Within derived from HSE06, and from the study of a defect (r2SCAN, against HSE06's band edges, with one trapped carrier's self-interaction removed), Na on Sr's site in Sr2GeO4 (space group I4/mmm) is found to have a distance from the dopant's acceptor transition level to the nearer of the VBM and CBM of 0.84 eV.
Within derived from HSE06, and from the study of a defect (r2SCAN, against HSE06's band edges), the point defect B_{Si} in BaGeSi₅N₈ (space group Cc, No. 9) is found to have a distance from the dopant's acceptor transition level to the nearer of the VBM and CBM of 1.61 eV.